reaction H2* + F* → HF* + H* on Ru(0001) precovered with 5.9 I per nm², lateral cell area: 1.02 nm²
functional: optB88-vdW//rev-vdW-DF2
remark: not checked against measurements
reaction energy (each species adsorbed separately): 0.28 eV

Σ19 (116)[1-10] symmetric tilt grain boundary in fcc Al
functional: r²SCAN
remark: a lower structure may exist
shortest Al-Al distance: 2.64 Å

gas-phase DEA reaction WHF2 + e⁻ → WHF + F⁻
functional: ωB97M-V//ωB97X-D3(BJ)
remark: not checked against measurements; a ground state's spin is unsure
thermochemical threshold energy at 0 K: 2.55 eV

wurtzite-type AlN, (0001) growth plane, -3% biaxial strain
functional: r²SCAN
remark: the same calculation in r2SCAN+rVV10 missed its lab check
electromechanical coupling kt²: 2.6 %

H-terminated Si(110) except at the reaction site, reaction SiH2Cl2(g) → SiHCl2* + H* (dissociative adsorption) at two bonded surface atoms (bare Si and bare Si), lateral cell area of 1.25 nm²
functional: HSE06-D3(BJ)//r²SCAN+rVV10
remark: not checked against measurements
adsorption energy before reaction (negative if bound): -0.57 eV
reaction energy (from the separated reactants to the product): -2.58 eV

thermal ALD of Rh on Rh(111) from Rh(C2H4)2(acac), then O2, then CH3OH, doses: 10 Pa for 2 s then 100 Pa for 10 s then 100 Pa for 10 s, with 5 s purges, acac: acetylacetonate
functional: a mean-field microkinetic model on rev-vdW-DF2 (worse than guessing on published processes)
remark: this model missed its lab check; depends on steps whose barriers are unknown; the model has no sink for the precursor's carbon, so any that stays limits growth; rests on which adsorbates are assumed to crowd each other; the precursor may go on decomposing, so the real window may end far lower; the film may be impure
lowest temperature of the ALD window (scanned from 50 to 400 °C): 100 °C

the gas-phase reaction Zn(allyl)Cl → ZnCl + allyl
functional: a collision-limit estimate on ωB97M-V//PBE0-D3(BJ)
remark: not checked against measurements
log10 of an upper bound on the high-pressure rate constant in s⁻¹ (200 °C): -9.0
log10 of an upper bound on the high-pressure rate constant in s⁻¹ (300 °C): -4.4
log10 of an upper bound on the high-pressure rate constant in s⁻¹ (400 °C): -1.1

gas-phase dissociation SnMeF3 → SnMeF2 + F
functional: ωB97M-V//ωB97X-D3(BJ)
remark: not checked against measurements
bond dissociation energy at 0 K: 4.86 eV

SiH4 adsorbed on bare anatase TiO2(001), coverage 0.78 per nm², intact
functional: r²SCAN+rVV10
remark: the real surface's reconstruction is left out; at best metastable, as a reacted form is lower in r2SCAN+rVV10
deformation energy of the surface: 1.19 eV
deformation energy of the adsorbate: 2.34 eV
interaction energy of the deformed adsorbate and surface: -4.80 eV
nonlocal dispersion term of the adsorption energy: -0.22 eV
zero-point energy change on adsorption: 0.09 eV
highest harmonic wavenumber of the adsorbate: 2213 cm-1

C-type Y2O3, point defect V_Y, charge -2, spin 1/2, on the Y site with 6 O at a mean 2.28 Å, about C1 symmetry, nucleus: O with 3 Y at 2.29 to 2.41 Å, with the most spin
functional: HSE06
remark: this charge is never the stable one
net p spin on the atom (in its PAW sphere): 0.687 electrons

NbAl3 in I4/mmm, O trapped at a vacancy of Nb, O next to 4 Al, including the vacancy's formation, O taken from H2O with release of H2, removed Nb referred to the pure element
functional: r²SCAN+rVV10 on rescaled r²SCAN geometries
remark: not checked against measurements
solution energy (without zero-point energy): 1.68 eV
solution energy (with zero-point energy from r2SCAN): 1.44 eV

amorphous phase of InGaZnO4 (270 K/ps quench), O atom (bonded to 2 In and 1 Zn at 2.05 to 2.14 Å), melt-quench model no. 4, without defects
functional: HSE06 on r²SCAN geometries
remark: such values missed their lab check; a learned potential made the glass
quadrupole coupling C_Q of ¹⁷O: 4.97 MHz

HfN in Fm-3m, dissolved Mn, rich limits set by the pure elements or spontaneous vacancies, ignoring other compounds
functional: RPBE on r²SCAN geometries
remark: the same calculation in r2SCAN missed its lab check
equilibrium activation energy of diffusion by Hf vacancies, from its most stable site (Hf-rich): 3.92 eV
equilibrium activation energy of diffusion by N vacancies, from its most stable site (Hf-rich): 4.14 eV
equilibrium activation energy of diffusion by Hf vacancies, from its most stable site (N-rich): 3.15 eV
equilibrium activation energy of diffusion by N vacancies, from its most stable site (N-rich): 6.44 eV

single gas-phase pair of neutral Sc and Cr atoms, lowest state found, V(r)/(Z_1Z_2e²/4πε_0r)
functional: scalar-relativistic r²SCAN
remark: not checked against measurements
screening function (1.1 Å apart): 0.00557
screening function (1.2 Å apart): 0.00360
screening function (1.3 Å apart): 0.00223
screening function (1.4 Å apart): 0.00130
screening function (1.5 Å apart): 0.000660
screening function (1.6 Å apart): 0.000280

(0001) graphite surface, one impact of a neutral 42 eV Ar atom, incident along the normal, on a line that passes 0.70 Å from C at the top and 0.72 Å from C at the top, slab at 0 K, at the moment of the greatest force on the projectile
functional: PBEsol on r²SCAN geometries
remark: not checked against measurements; one trajectory, not a mean
potential energy (relative to the slab at rest and the projectile far away): 18.61 eV

O vacancy holding one H in amorphous In-Zn oxide (In:Zn = 1:2), mean over 3 sites with 4 Zn around the site, Fermi level at the conduction band minimum, against ½O2 and ½H2
functional: HSE06
remark: a learned potential made the glass; not checked against measurements
formation energy (charge +1): 2.66 eV

organosilicate glass (SiCOH) with one methyl group to three Si (modelled as Si30C10O55H30), reaction Si-O + H2 → Si-H + H-O of one molecule with one Si-O bond, lowest found in a search over such bonds
functional: PBE0-D3(BJ) on r²SCAN+rVV10 geometries
remark: the same calculation in r2SCAN+rVV10 missed its lab check on reaction energies; the glass is a bond-switching model
reaction energy (from the free gas and the empty glass, negative if favourable): 0.58 eV

gas-phase reaction MoCp2 + HOSiH2OSiH2OH → MoH(OSiH2OSiH2OH)Cp2, second reactant: a molecular model of a pair of neighbouring silanols; surface modeled: silica
functional: ωB97X-D3(BJ)
activation entropy at 298 K and 1 bar (from separated reactants, triplet path): -204.3 J/(mol K)
zero-point contribution to the activation enthalpy (from separated reactants, triplet path): -1.2 kJ/mol

SiO2 (amorphous, dried, strained and exposed Si, free OH: 1.4/nm²), I atom (in HI2Si; bonded to Si; one of 2 alike) of reacted SiH2I2 (split into HI2Si (on O) and H (on Si)), θ = 0.69 nm⁻²
functional: r²SCAN ΔSCF on r²SCAN+rVV10 geometries
remark: not checked against measurements; one small patch, and a learned potential made the glass; the surface is metastable, as it has a lower form; other products may be lower
core-level I 3d5/2 binding-energy shift (relative to I bonded to Si in gaseous SiH2I2): -0.67 eV
initial-state part of the I 3d5/2 shift (relative to I bonded to Si in gaseous SiH2I2): -0.01 eV
final-state (screening) part of the I 3d5/2 shift (relative to I bonded to Si in gaseous SiH2I2): -0.66 eV

isolated Co adatom on Ta(110) whose top layer contains Al at a fraction of 1/4
functional: r²SCAN+rVV10
remark: not checked against measurements; the added element's arrangement is assumed
hopping diffusion barrier in the easiest direction: 0.865 eV
barrier for exchange with a surface atom: 1.174 eV

removal of one fluorine atom from an isolated CF3CHF molecule to leave CF3CH, parent molecule: 1,2,2,2-tetrafluoroethyl radical
functional: r²SCAN-D4//ωB97X-D3(BJ)
remark: not checked against measurements
bond dissociation energy at 0 K: 5.11 eV

pristine W(110), reaction Hf(MeCp)2Me(OMe) → C14H19HfO* + H* (by C-H scission; Hf(MeCp)2Me(OMe) = methoxo(methyl)bis(methylcyclopentadienyl)hafnium) at a full inhibitor layer of butanal (bound by butanal → C4H7O* + ½ H2; 4.0 per nm²), slab cell with a surface area of 1.48 nm²
functional: r²SCAN+rVV10
remark: not checked against measurements; a product has no bond to the surface, and might desorb
reaction energy (from the separated reactants to the adsorbed products): 0.25 eV

Co-doped polar orthorhombic HfO2 (Pca2₁) with Co on 3.12% of cation sites and charge-compensating vacancies on 1.56% of O sites, cell and ions relaxed to zero stress, single Hf31CoO63 SQS cell
functional: LDA
remark: the gap is narrow, which makes responses unsure
mean static permittivity (at fixed strain): 21.1
static permittivity along the long axis a (at fixed strain): 19.1
static permittivity along b (at fixed strain): 22.8
static permittivity along the polar axis c (at fixed strain): 21.5

lone aluminum atom on a free-standing one-layer 1H-WS2 membrane with a small pore of two neighbouring missing S columns
functional: rev-vdW-DF2 on r²SCAN+rVV10 geometries
remark: not checked against measurements; leaving the opening costs more
barrier to pass through the sheet from where it lands: 1.37 eV